We ran PBE on the (1 0 0) facet of Mg4PdZn (C2/m, #12) (slab thickness = 10.0 Å) and found that its mean density of states in a window of roughly ±0.2 eV centred on E_F is 0.346 states/eV per atom.